Relaxed structures from a DFT study of interstitial Li at the In core of the perfect 60° dislocation in InP (F-43m)

They can include metastable forms and reference structures, such as a clean host or a free molecule. Learned potentials proposed many of the starting structures, and made any amorphous part.

The defect in the dipole's cell (In288LiP288, charge +1), relaxed in r2SCAN:
577
Lattice="19.6787 -20.5315 -0.9592 23.5939 20.5315 0.4259 0 0 16.707" pbc="T T T"
P 23.933 -3.849 -0.061
In 19.053 -2.973 -0.066
In 26.343 -2.994 -0.055
P 16.712 -3.878 0.04
P 21.713 -7.256 0.125
P 29.09 -7.193 0.138
In 24.119 -6.41 0.092
P 31.573 -3.572 0.093
P 21.519 -17.535 0.212
In 23.979 -16.658 0.204
P 24.139 -14.091 0.225
In 26.586 -13.259 0.229
P 26.643 -10.672 0.192
In 21.782 -9.816 0.201
In 29.079 -9.808 0.216
In 16.914 -6.412 0.208
In 31.516 -6.233 0.193
P 11.419 -0.627 0.237
In 16.829 -16.684 0.269
P 16.948 -14.128 0.337
In 19.351 -13.238 0.266
P 19.38 -10.684 0.262
In 14.637 -9.832 0.393
P 14.554 -7.309 0.411
In 34.195 -2.902 0.412
P 12.25 -10.688 0.534
In 12.062 -3.078 0.457
In 9.826 -6.606 0.643
P 42.138 -0.469 0.585
In 37.473 0.417 0.614
P 34.996 -0.413 0.697
P 7.41 -7.32 0.767
P 9.802 -4.121 0.804
P 38.022 2.941 0.754
In 35.892 7.346 0.842
In 5.353 -2.93 0.933
In 33.422 4.028 0.879
P 33.444 6.573 1.011
P 6.036 -0.447 1.142
In 1.319 0.465 1.107
P 31.07 3.187 1.067
In 31.005 10.702 1.1
In 8.569 0.387 1.164
P 9.213 2.899 1.194
In 28.642 7.362 1.167
P 28.615 9.882 1.209
In 11.796 3.605 1.277
P 11.774 6.252 1.255
P 26.304 6.421 1.301
In 14.188 7.206 1.319
P 14.208 9.823 1.256
P 21.485 9.811 1.341
In 16.643 10.669 1.324
In 23.88 10.693 1.307
P 23.949 13.249 1.347
P 16.724 13.255 1.328
In 26.342 14.154 1.298
P 16.856 2.954 1.442
In 26.441 3.877 1.354
P 19.114 6.388 1.38
In 21.516 7.25 1.368
In 19.171 14.088 1.368
P 19.399 16.652 1.435
P 26.541 16.701 1.396
In 21.858 17.542 1.44
P 14.922 -0.555 1.465
P 24.104 2.957 1.467
In 19.261 3.823 1.47
In 17.262 0.404 1.63
P 22.161 -0.466 1.721
P 29.318 -0.426 1.713
In 24.522 0.424 1.709
P 20.281 -3.851 2.042
In 22.663 -2.991 2.002
In 31.407 0.862 2.012
P 27.678 -3.806 2.07
In 15.503 -3.001 2.11
In 30.118 -2.906 2.12
P 25.375 -7.245 2.192
In 20.49 -6.401 2.207
In 27.797 -6.386 2.209
In 20.365 -16.66 2.306
P 20.524 -14.102 2.347
In 22.944 -13.232 2.314
P 22.992 -10.667 2.29
P 30.278 -10.726 2.318
In 25.415 -9.82 2.273
P 18.11 -7.276 2.297
P 32.729 -7.165 2.304
P 17.943 -17.574 2.351
In 15.83 -13.223 2.437
In 18.195 -9.82 2.355
P 15.804 -10.692 2.476
In 13.366 -6.47 2.513
In 35.2 -6.394 2.453
P 13.222 -3.953 2.524
P 35.389 -3.811 2.506
In 11.054 -9.894 2.64
In 37.908 -3.002 2.569
P 11.017 -7.392 2.714
P 38.565 -0.492 2.698
In 41.02 0.426 2.68
In 34.024 0.672 2.82
In 6.281 -6.434 2.875
In 8.772 -3.169 2.92
In 37.014 3.872 2.87
P 6.371 -3.903 3.003
P 34.56 3.188 3.01
Li 34.607 5.693 3.041
P 37.002 6.443 2.971
In 32.183 7.433 3.11
P 2.443 -0.429 3.192
In 4.915 0.463 3.226
In 29.906 4.052 3.176
P 32.216 9.924 3.181
P 9.523 -0.729 3.284
P 5.48 2.993 3.251
In 7.991 3.796 3.277
P 8.105 6.381 3.282
P 29.836 6.557 3.254
In 10.57 7.183 3.33
In 13.004 10.74 3.33
In 27.438 10.733 3.31
In 13.558 0.259 3.428
P 13.138 2.84 3.387
P 27.642 3.009 3.449
P 15.451 6.368 3.424
In 25.107 7.283 3.395
P 17.861 9.809 3.418
P 25.065 9.831 3.389
In 20.28 10.664 3.431
P 27.479 13.267 3.375
In 22.778 14.111 3.443
In 15.553 3.781 3.498
In 22.892 3.84 3.543
P 22.733 6.394 3.459
In 17.872 7.232 3.46
P 20.362 13.23 3.453
P 23.006 16.668 3.521
In 25.428 17.589 3.496
P 20.515 2.966 3.577
P 18.542 -0.457 3.761
P 25.759 -0.474 3.832
In 20.914 0.423 3.774
In 28.073 0.495 3.764
P 23.933 -3.849 4.116
In 19.054 -2.972 4.11
In 26.343 -2.994 4.122
P 16.713 -3.877 4.217
P 21.712 -7.257 4.301
P 29.09 -7.192 4.315
In 24.118 -6.41 4.269
P 31.573 -3.572 4.27
P 21.519 -17.535 4.389
In 23.979 -16.658 4.381
P 24.139 -14.091 4.401
In 26.586 -13.259 4.406
In 19.349 -13.239 4.439
P 19.379 -10.684 4.439
P 26.643 -10.672 4.369
In 21.782 -9.816 4.377
In 29.079 -9.808 4.393
In 16.915 -6.411 4.386
In 31.517 -6.233 4.369
P 11.42 -0.627 4.414
In 16.828 -16.684 4.451
P 16.946 -14.129 4.517
In 14.641 -9.828 4.582
P 14.556 -7.306 4.589
In 12.062 -3.078 4.635
In 34.196 -2.897 4.584
P 12.25 -10.675 4.72
In 9.826 -6.606 4.822
P 42.138 -0.469 4.763
In 37.473 0.418 4.795
P 7.41 -7.319 4.948
P 34.992 -0.404 4.867
P 9.802 -4.121 4.981
P 38.02 2.941 4.963
In 5.353 -2.931 5.111
In 35.907 7.362 5.138
In 33.413 4.026 5.187
P 33.461 6.568 5.152
P 6.036 -0.447 5.319
In 8.57 0.387 5.341
In 1.319 0.465 5.284
P 31.067 3.165 5.252
In 31.004 10.703 5.295
P 9.213 2.899 5.37
P 11.774 6.253 5.431
In 28.64 7.364 5.365
P 14.208 9.824 5.433
P 28.614 9.883 5.388
In 11.796 3.605 5.454
In 26.441 3.877 5.534
P 26.302 6.421 5.482
In 14.188 7.206 5.496
In 21.516 7.25 5.545
P 21.485 9.811 5.518
In 16.643 10.669 5.501
In 23.88 10.693 5.485
P 23.949 13.249 5.524
P 16.724 13.255 5.504
In 19.171 14.088 5.545
In 26.342 14.154 5.477
P 14.922 -0.555 5.642
P 16.856 2.954 5.618
P 24.105 2.957 5.644
In 19.261 3.823 5.647
P 19.114 6.388 5.557
P 19.399 16.652 5.613
P 26.541 16.701 5.573
In 21.858 17.542 5.617
In 17.262 0.404 5.807
P 22.161 -0.465 5.897
P 29.315 -0.429 5.891
In 24.522 0.424 5.886
P 20.282 -3.85 6.219
P 27.677 -3.809 6.247
In 22.663 -2.99 6.179
In 31.414 0.84 6.218
In 15.503 -3.001 6.288
In 30.116 -2.907 6.297
In 25.415 -9.821 6.45
P 25.374 -7.246 6.369
In 20.492 -6.399 6.384
In 27.796 -6.387 6.386
P 17.943 -17.574 6.532
In 20.364 -16.66 6.484
P 20.523 -14.101 6.522
In 22.943 -13.232 6.489
P 22.992 -10.667 6.467
P 30.278 -10.726 6.494
In 18.199 -9.817 6.533
P 18.112 -7.273 6.474
P 32.729 -7.165 6.481
In 15.828 -13.226 6.625
In 35.2 -6.391 6.628
P 15.813 -10.692 6.656
In 13.366 -6.47 6.693
P 13.222 -3.953 6.701
P 35.387 -3.807 6.68
In 37.907 -3.001 6.747
In 11.051 -9.889 6.834
P 11.016 -7.388 6.894
P 38.563 -0.492 6.878
In 41.018 0.428 6.857
In 34.043 0.667 7.01
In 6.282 -6.434 7.057
In 8.772 -3.169 7.098
In 36.961 3.915 7.053
P 6.371 -3.903 7.181
P 34.571 3.148 7.212
P 37.035 6.441 7.172
In 32.255 7.381 7.292
P 2.444 -0.429 7.369
In 4.915 0.463 7.403
P 5.48 2.992 7.428
In 29.904 4.043 7.362
P 29.872 6.552 7.421
P 32.225 9.888 7.351
P 9.523 -0.729 7.461
In 7.991 3.796 7.454
P 8.105 6.381 7.458
In 10.57 7.183 7.507
In 13.004 10.74 7.507
In 27.439 10.732 7.491
In 13.558 0.258 7.605
P 13.138 2.84 7.564
P 27.638 3.005 7.628
P 15.451 6.368 7.601
P 22.732 6.394 7.637
In 17.873 7.232 7.637
In 25.106 7.282 7.576
P 17.861 9.809 7.595
P 25.066 9.83 7.567
In 20.28 10.664 7.608
P 20.362 13.23 7.63
P 27.48 13.267 7.553
In 22.778 14.111 7.621
In 15.553 3.781 7.675
In 22.892 3.839 7.72
P 23.006 16.668 7.698
In 25.428 17.589 7.674
P 20.515 2.966 7.754
P 18.542 -0.458 7.938
In 28.071 0.493 7.942
P 25.757 -0.475 8.01
In 20.913 0.423 7.951
P 23.933 -3.849 8.293
In 19.053 -2.973 8.287
In 26.342 -2.994 8.299
In 24.119 -6.41 8.446
P 16.712 -3.879 8.394
P 31.573 -3.574 8.447
P 26.643 -10.672 8.545
P 21.714 -7.256 8.479
P 29.09 -7.193 8.492
In 31.516 -6.233 8.547
P 21.519 -17.535 8.566
In 16.817 -16.682 8.627
In 23.978 -16.657 8.558
P 24.138 -14.09 8.577
In 26.586 -13.259 8.582
In 19.356 -13.238 8.62
P 19.383 -10.684 8.617
In 21.783 -9.815 8.555
In 29.079 -9.808 8.57
In 16.912 -6.414 8.563
P 11.42 -0.627 8.591
P 16.96 -14.128 8.698
In 14.631 -9.839 8.757
P 14.555 -7.313 8.765
In 12.062 -3.078 8.812
In 34.196 -2.904 8.765
P 12.25 -10.706 8.895
P 42.137 -0.468 8.939
In 9.825 -6.605 9.002
In 37.471 0.429 8.973
P 7.413 -7.332 9.121
P 34.999 -0.425 9.054
P 38.009 2.952 9.127
P 9.801 -4.121 9.159
In 5.353 -2.931 9.289
In 33.446 4.063 9.312
In 35.863 7.314 9.262
P 31.093 3.179 9.428
P 33.449 6.568 9.353
P 6.036 -0.447 9.497
In 8.569 0.387 9.518
In 1.318 0.465 9.46
P 9.213 2.899 9.547
In 28.661 7.355 9.53
In 31.017 10.685 9.463
In 11.796 3.605 9.63
P 11.773 6.252 9.608
P 14.208 9.824 9.61
P 28.621 9.876 9.561
In 26.441 3.877 9.712
P 19.114 6.388 9.735
P 26.316 6.422 9.655
In 14.187 7.206 9.672
In 21.516 7.25 9.723
P 21.485 9.811 9.695
In 16.643 10.67 9.677
In 23.881 10.693 9.663
P 23.949 13.248 9.701
P 16.723 13.256 9.679
In 19.17 14.088 9.721
In 26.342 14.153 9.655
P 14.922 -0.556 9.818
P 16.856 2.954 9.795
P 24.104 2.957 9.821
In 19.261 3.823 9.824
P 19.399 16.652 9.79
P 26.541 16.701 9.751
In 21.857 17.543 9.793
In 17.262 0.404 9.983
P 22.16 -0.465 10.074
P 29.32 -0.424 10.066
In 24.522 0.424 10.063
P 20.282 -3.85 10.396
P 27.678 -3.807 10.424
In 22.663 -2.99 10.356
In 31.418 0.851 10.384
P 25.375 -7.245 10.546
In 15.502 -3.002 10.464
In 30.117 -2.903 10.473
P 22.994 -10.666 10.644
In 25.416 -9.82 10.627
In 20.491 -6.399 10.561
In 27.797 -6.386 10.563
P 17.941 -17.573 10.705
In 20.362 -16.66 10.659
P 20.529 -14.102 10.701
In 22.947 -13.232 10.667
P 30.277 -10.727 10.671
In 18.197 -9.818 10.709
P 18.112 -7.274 10.65
P 32.729 -7.166 10.658
In 15.815 -13.23 10.793
P 15.813 -10.694 10.83
In 35.2 -6.396 10.806
In 13.365 -6.472 10.867
P 13.222 -3.955 10.877
P 35.388 -3.816 10.859
In 37.906 -2.999 10.922
In 11.052 -9.899 10.997
In 41.018 0.429 11.033
P 11.017 -7.395 11.069
P 38.564 -0.491 11.052
In 6.285 -6.442 11.229
In 34.045 0.674 11.181
In 36.958 3.918 11.226
In 8.771 -3.169 11.275
P 37.022 6.444 11.322
P 6.372 -3.908 11.356
P 34.565 3.156 11.365
P 2.443 -0.429 11.546
In 29.911 4.046 11.526
In 32.257 7.379 11.459
P 32.224 9.887 11.534
P 9.523 -0.729 11.638
In 4.914 0.464 11.579
P 5.479 2.993 11.604
In 7.991 3.797 11.631
P 8.104 6.381 11.635
P 29.872 6.554 11.604
P 13.138 2.84 11.741
In 10.569 7.183 11.684
In 25.114 7.281 11.748
P 25.069 9.83 11.743
In 13.004 10.739 11.684
In 27.444 10.728 11.664
P 27.482 13.263 11.728
In 13.557 0.258 11.781
P 27.644 3.008 11.803
P 15.45 6.368 11.777
P 22.738 6.395 11.813
In 17.871 7.233 11.813
P 17.86 9.81 11.771
In 20.279 10.664 11.784
P 20.361 13.23 11.806
In 22.777 14.112 11.797
In 25.427 17.59 11.85
P 20.514 2.966 11.931
In 15.553 3.781 11.852
In 22.891 3.84 11.896
P 23.006 16.668 11.874
P 18.542 -0.458 12.115
In 20.913 0.423 12.127
In 28.072 0.495 12.115
P 25.758 -0.474 12.186
P 23.933 -3.849 12.47
In 19.053 -2.973 12.464
In 26.343 -2.993 12.476
In 24.119 -6.409 12.622
P 16.712 -3.879 12.571
P 31.573 -3.573 12.623
P 21.519 -17.535 12.742
In 23.979 -16.657 12.734
P 26.643 -10.672 12.723
In 21.783 -9.815 12.731
In 29.079 -9.808 12.747
P 21.714 -7.256 12.655
P 29.09 -7.193 12.669
In 16.912 -6.414 12.738
In 31.516 -6.233 12.723
In 16.818 -16.681 12.801
P 24.139 -14.09 12.756
In 26.586 -13.259 12.76
In 19.355 -13.238 12.794
P 19.383 -10.684 12.792
P 11.419 -0.628 12.768
P 16.958 -14.127 12.867
In 14.63 -9.839 12.927
P 14.554 -7.313 12.941
In 34.196 -2.904 12.939
In 12.062 -3.079 12.987
P 12.25 -10.707 13.066
P 42.138 -0.469 13.116
In 37.472 0.429 13.146
In 9.826 -6.607 13.173
P 35.001 -0.425 13.223
P 7.414 -7.331 13.3
P 9.802 -4.122 13.334
P 38.011 2.951 13.299
In 35.864 7.313 13.414
In 5.353 -2.931 13.462
In 33.447 4.062 13.463
P 33.45 6.568 13.532
In 1.318 0.465 13.637
P 31.092 3.181 13.601
In 31.017 10.687 13.638
P 6.036 -0.447 13.672
In 8.569 0.387 13.695
P 9.213 2.899 13.724
In 28.659 7.356 13.704
P 28.622 9.878 13.74
In 11.796 3.605 13.807
P 11.773 6.252 13.785
P 26.315 6.422 13.834
In 14.187 7.206 13.849
P 14.207 9.823 13.787
In 23.881 10.692 13.836
In 26.342 14.153 13.828
In 26.44 3.877 13.883
P 19.114 6.389 13.91
In 21.516 7.25 13.897
P 21.485 9.811 13.871
In 16.643 10.669 13.855
P 23.95 13.248 13.877
P 16.724 13.254 13.858
In 19.17 14.088 13.898
P 26.541 16.7 13.926
P 14.922 -0.555 13.995
P 16.856 2.954 13.972
P 24.104 2.957 13.997
In 19.261 3.823 14.001
P 19.399 16.652 13.966
In 21.857 17.543 13.97
P 29.319 -0.425 14.241
In 17.262 0.404 14.16
In 24.523 0.424 14.239
P 22.161 -0.465 14.251
In 22.663 -2.99 14.532
In 31.418 0.852 14.548
P 20.282 -3.849 14.572
P 27.678 -3.807 14.6
In 15.503 -3.001 14.64
In 30.117 -2.903 14.648
P 25.375 -7.246 14.722
In 20.492 -6.399 14.737
In 27.797 -6.386 14.74
In 20.365 -16.659 14.835
In 22.944 -13.232 14.845
P 22.992 -10.667 14.821
P 30.277 -10.726 14.848
In 25.415 -9.82 14.804
P 18.112 -7.273 14.827
P 32.729 -7.165 14.835
P 17.944 -17.574 14.878
P 20.524 -14.101 14.879
In 18.198 -9.817 14.883
In 15.823 -13.226 14.96
P 15.813 -10.692 15.003
In 13.366 -6.471 15.041
In 35.2 -6.393 14.985
P 35.387 -3.811 15.037
P 13.222 -3.954 15.054
In 37.906 -3.001 15.098
In 11.053 -9.893 15.162
P 11.017 -7.392 15.244
P 38.565 -0.493 15.226
In 41.019 0.428 15.21
In 34.042 0.662 15.347
In 6.282 -6.434 15.402
In 36.963 3.916 15.396
P 6.371 -3.903 15.532
In 8.772 -3.169 15.451
P 34.572 3.146 15.517
P 37.029 6.443 15.479
In 32.248 7.384 15.616
P 2.443 -0.429 15.722
In 29.9 4.048 15.688
P 32.225 9.889 15.716
P 9.523 -0.729 15.814
In 4.914 0.464 15.756
P 5.479 2.992 15.781
In 7.991 3.796 15.808
P 8.105 6.381 15.812
P 29.87 6.555 15.785
In 27.44 10.731 15.837
P 13.138 2.84 15.918
In 10.57 7.183 15.861
In 25.106 7.282 15.922
P 17.861 9.809 15.948
P 25.066 9.83 15.919
In 13.004 10.74 15.86
P 27.48 13.266 15.904
In 13.558 0.258 15.958
P 27.639 3.007 15.978
In 15.553 3.781 16.029
P 15.451 6.368 15.954
P 22.732 6.394 15.988
In 17.873 7.232 15.989
In 20.28 10.664 15.96
P 20.362 13.23 15.983
In 22.778 14.111 15.973
In 25.428 17.589 16.026
P 20.514 2.966 16.108
In 22.892 3.839 16.073
P 23.006 16.668 16.05
P 18.542 -0.458 16.292
In 20.913 0.423 16.304
In 28.073 0.495 16.29
P 25.758 -0.475 16.363
